Calculated properties

## orthorhombic AlSc3Si2 (Immm, #71), under +3.38% shear between [100] and [010]
DFT-r2SCAN results
lowest optical phonon at the zone centre (negative if imaginary): 152.0 cm⁻¹

## TiMnRhSn (F-43m), on the lattice of TiMnRhGe
optB88-vdW results
lowest optical phonon at the zone centre (negative if imaginary): 246.2 cm⁻¹

## trigonal SnMgTe2 (P3m1, #156)
BEEF-vdW results
lowest optical phonon at the zone centre (negative if imaginary): 41.25 cm⁻¹

## rhombohedral Sn2BaN2 (R-3m, #166)
rev-vdW-DF2 results
lowest optical phonon at the zone centre (negative if imaginary): 64.13 cm⁻¹

## trigonal Ag2CaSeTe (P3m1, #156)
DFT-PBEsol results
lowest optical phonon at the zone centre (negative if imaginary): 55.30 cm⁻¹

## rhombohedral CuNi2Co (R-3m, #166)
PET-OMat-S (machine-learned potential) results
lowest optical phonon at the zone centre (negative if imaginary): 97.06 cm⁻¹

## tetragonal B3As2Sb (I-4m2, #119), under +4.5% shear between [001] and [110]
DFT-r2SCAN results
lowest optical phonon at the zone centre (negative if imaginary): 139.0 cm⁻¹
mean lattice thermal conductivity at 300 K: 287.5 W/(m K)
lattice thermal conductivity across the c axis at 300 K: 344.3 W/(m K)
mean lattice thermal conductivity at 300 K with a single isotope of each element: 355.3 W/(m K)

## monoclinic AlCuSTe (Cc, #9), +1% isotropic strain within the (001) plane
DFT-r2SCAN results
lowest optical phonon at the zone centre (negative if imaginary): 71.79 cm⁻¹
mean electronic relative permittivity: 7.471
long-wavelength refractive index (mean over directions): 2.733

## Sr2AlBiO6 (I4/m)
DFT-HSE06 results
lowest optical phonon at the zone centre (negative if imaginary): -32.48 cm⁻¹

## orthorhombic Nb5Ti (Cmmm, #65), pressurized to 7.5 GPa
MACE-MPA-0 (machine-learned potential) results
lowest optical phonon at the zone centre (negative if imaginary): 99.89 cm⁻¹

## In4GaP2Sb3 (R3m), +0.8% biaxial strain in the (0001) plane
PET-OMat-S (machine-learned potential) results
lowest optical phonon at the zone centre (negative if imaginary): 24.27 cm⁻¹

## orthorhombic Cd2Zn2SSe2Te (Amm2, #38)
Stillinger-Weber (force field) results
lowest optical phonon at the zone centre (negative if imaginary): 72.82 cm⁻¹